Calculated properties

HSE06 gives a Sn_Ga center in alpha-gallium(III) oxide (space group R-3c) (charge +1) an on-site force constant of Sn (softest direction) of 27.0 eV/Å², an on-site force constant of Sn (intermediate direction) of 32.2 eV/Å² and an on-site force constant of Sn (stiffest direction) of 32.2 eV/Å². PBEsol predicts that a Sn_Si center in 3C-silicon carbide (neutral) (remark: from a small supercell, whose images affect the defect strongly) has an on-site force constant of Sn (in any direction) of 24.0 eV/Å². PBEsol gives Sn on Si's site in beta-Si3N4 (space group P63/m) (neutral) (remark: its small supercell probably lowers the symmetry) an on-site force constant of Sn (softest direction) of 25.2 eV/Å², an on-site force constant of Sn (intermediate direction) of 30.6 eV/Å² and an on-site force constant of Sn (stiffest direction) of 35.1 eV/Å². r2SCAN predicts that a Sn_Mg center in B1 magnesia (charge +2) has an on-site force constant of Sn (in any direction) of 32.1 eV/Å².